Simulation summary

According to PBEsol on HSE06 geometries, W on Hf's site next to interstitial O in monoclinic HfO2 [P21/c] (charge -1, spin 1/2, about C1 symmetry, nucleus: Hf with 7 O at 2.03 to 2.32 Å, 3.4 Å from the atom with the most spin, mean of 2 alike) (remark: hardly checked against measurements for such a metal; the isotropic part lacks core polarization) has a ¹⁷⁷Hf isotropic hyperfine parameter a_iso of 11.8 MHz and a ¹⁷⁷Hf dipolar HFC A_dip (A∥ = A_iso + 2A_dip) of 0.53 MHz.